Simulation summary

Li4CaCdSi2 (R-3m) was studied in GGA-PBEsol, where its mean atomic volume equals 16.6 Å³ per atom.
Within GGA-PBE, Pb3S2Se (P-3m1) is found to have a mean atomic volume of 28.5 Å³ per atom.